First-principles data

Compound  Symmetry  System  Method  Result
D03 Fe3Ge  -  Sb-for-Fe substitution (Sb(Fe)) (next to 8 Fe), substituted fraction x = 1/24  PBEsol+DMFT  largest screened d-shell local moment in the paramagnetic phase 2.456 μB; max. instantaneous d moment 2.684 μB
Cr2FeAl  F-43m  -  PBEsol+DMFT  largest screened d-shell local moment in the paramagnetic phase 0.652 μB; max. instantaneous d moment 2.088 μB; quasiparticle mass renormalization 1.584
ScFeCo2C  P4/mmm  -  PBEsol+DMFT  largest screened d-shell local moment in the paramagnetic phase 0.507 μB; max. instantaneous d moment 1.762 μB
AgCuTeO  P4/nmm  (100) slab, 3.8 Å thick  PBEsol+DMFT  largest screened d-shell local moment in the paramagnetic phase 0.107 μB; max. instantaneous d moment 0.764 μB; quasiparticle mass renormalization 1.253